Computed values

crystal, space group, system, functional, remark, average nearest-neighbour interatomic distance [angstrom], slab thickness d between the centres of the outermost atoms [angstrom], minimum atomic pair distance r_min [angstrom]
TiFe2In, P4/mmm, "(1 1 0) face, 4.2 Å film", PBEsol, doubtful, 2.433, 3.023, 2.333